| compound | symmetry | theory | V/N [A^3/atom] |
|---|---|---|---|
| HfVSe₃Te | Cm | rVV10 | 25.2 |
| Ta₂CuPtPd₁₂ | I4/mmm | PET-OMAD-S (machine-learned potential) | 14.6 |
| ZnGeSe | P3m1 | MACE-MPA-0 (machine-learned potential) | 20.5 |
| Pt₄In | Imma | GGA-PBEsol | 16.0 |
| MnCoFe4Pt2Pd2Ni2 | Pm | GGA-PBEsol | 12.6 |
| YRhPO | P4/nmm | GGA-PBEsol | 15.1 |
| Li₃Hg₂In₃Se₃S₅ | P1 | HISS | 24.4 |
| InGa₄AlN₆ | P3 | PET-MAD-S 1.6 (machine-learned potential) | 11.8 |
| Ba2Y2AgAuTe6 | Amm2 | r²SCAN | 32.6 |
| Co₂Sn₃ | P6₃/mmc | MACE-MPA-0 (machine-learned potential) | 18.8 |
| Fe2Pd7 | Fmmm | GGA-PBEsol | 14.0 |
| ordered Pb₄SnSe₁.₅S₁.₅Te₂ | Amm2 | MACE-MPA-0 (machine-learned potential) | 31.1 |